* As2Te2S [No. 166]: HSE06 calculated E_g^dir 0.96 eV, calculated band gap including spin-orbit coupling 0.71 eV
* Cs3Ga2AsSe3 [No. 62]: G0W0 from r²SCAN quasi-particle gap from single-shot GW 2.85 eV
* LuAlO3 [Pnma], neutral O vacancy: HSE06 change in net spin moment caused by a single vacancy 0.00 Bohr magnetons
* Sc2Hf4Pd16Si7 (scandium hafnium palladium silicide) [No. 123]: LDA formation energy from the elements -0.90 eV atom⁻¹
* niobium digermanide [No. 180]: revTPSS volumetric mass density 8.32 g/cc, electronic density of states at the Fermi level N(E_F) 0.50 per eV per atom [experiment: density 8.2 g/cm³ (CrSi2 type, x-ray density)]
* CaY4Bi4Te [I4/mmm]: r²SCAN total magnetic moment per atom 0.00 μB per atom
* TiSe2S [No. 11]: the study of doping limits (r²SCAN+rVV10, against HSE06's band edges) p-type doping limit relative to the valence band maximum -0.43 eV, n-type doping limit (E_CBM − E_F) -0.57 eV
* TbNi4B (terbium nickel boride) [No. 191], (11-22)-oriented surface, non-spin-polarized: r²SCAN specific surface energy 2.11 J/m^2
* Ba-La-Cu-Au compound BaLa4Cu4Au [No. 63]: PBEsol formation energy from the elements -0.20 eV atom⁻¹
* Rh-Fe-Ga compound Rh2FeGa [No. 4]: r²SCAN total magnetic moment per atom 1.07 μB per atom
* IrPd3Sb4 (iridium palladium antimonide) [No. 164], (10-11)-oriented surface: RPBE RPBE adsorption energy of H 0.34 eV, RPBE adsorption energy of S -0.17 eV, RPBE adsorption energy difference E_ads(H) − E_ads(S) 0.50 eV
* SbB4As3O16 [No. 146]: an optimally tuned hybrid with spin-orbit coupling calculated E_gap 6.96 eV
* Nb-Fe-Al compound Nb2FeAl3 [No. 194]: r²SCAN B_0 158 GPa
* Ir4Si3As2Te3 [No. 2]: r²SCAN+rVV10 volumetric mass density 10.32 g/cc, signed distance to the hull of all other phases (positive above) 23 meV atom⁻¹, cohesive energy 5.40 eV atom⁻¹
* W3Te3Se2S [No. 58]: r²SCAN+rVV10 mean atomic volume 22.9 Å³/atom
* CaIn3GeN5 [No. 20]: r²SCAN total magnetic moment per atom 0.00 μB per atom